{"compound": "IrSi", "space_group": "Pnma", "system": "Zr solute, chemical-potential range limited by precipitation of the pure elements or by vacancies forming spontaneously, without other compounds as competing phases", "method": "optB86b-vdW on r²SCAN geometries", "remark": "the same calculation in r2SCAN missed its lab check; may not be converged with the cell's size; this route is in doubt", "activation energy for Ir-vacancy-mediated diffusion at equilibrium under Ir-rich conditions, referenced to the most stable site [eV]": 4.65, "Q (V_Ir mechanism, equilibrium, Si-rich, from the most stable site) [eV]": 2.45}